Computed values

Task: estimate the r2SCAN meta-GGA result for a freestanding [101̄0]-oriented nanowire, 0.74 nm in diameter, of Pd₂Al₃ (P3̄m1, trigonal) (20 atoms per unit cell, composition Al₁₂Pd₈).
Answer: fraction of bulk bonds broken in the ideal cut (bond cutoff 3.08 Å) 32 % and share of atoms with fewer nearest neighbours than in the bulk (ideal cut) 90 %

Q: What does r2SCAN meta-GGA give for a freestanding [100]-oriented nanowire, 0.64 nm in diameter, of Ni₂Si (dinickel silicide) (Pnma, orthorhombic) (15 atoms per unit cell, composition Ni₁₀Si₅)?
A: The fraction of bulk bonds broken in the ideal cut (bond cutoff 2.78 Å) is 36 % and the share of atoms with fewer nearest neighbours than in the bulk (ideal cut) is 87 %.

Q: What does r2SCAN meta-GGA give for a freestanding [100]-oriented nanowire, 0.47 nm in diameter, of OsSi (osmium monosilicide) (Pm3̄m, cubic) (4 atoms per unit cell, composition Os₂Si₂)?
A: The fraction of bulk bonds broken in the ideal cut (bond cutoff 3.05 Å) is 50 % and the share of atoms with fewer nearest neighbours than in the bulk (ideal cut) is 100 %.

Task: estimate the r2SCAN meta-GGA result for a freestanding [100]-oriented nanowire, 0.78 nm in diameter, of Mo₃Si (trimolybdenum silicide) (Pm3̄n, cubic) (16 atoms per unit cell, composition Mo₁₂Si₄).
Answer: fraction of bulk bonds broken in the ideal cut (bond cutoff 3.28 Å) 35 % and share of atoms with fewer nearest neighbours than in the bulk (ideal cut) 88 %